At the r2SCAN level, the (100) facet of cubic Ir2MgS4 [Fd-3m, No. 227] (alternate slab termination) (remark: may be polar) shows a surface energy γ of 1.20 J/m².